First-principles data

Ga2AlBN4 (#6) by DFT-PBEsol => hole mass (harmonic mean over directions) 0.609 m_e
monoclinic RuP4 by DFT-PBE (remark: doubtful) => hole mass (harmonic mean over directions) 0.579 m_e
InY3Al2N6 (P3m1) by DFT-PBEsol => hole mass (harmonic mean over directions) 0.812 m_e
Ge2Si (#119) by DFT (r2SCAN) => hole mass (harmonic mean over directions) 0.128 m_e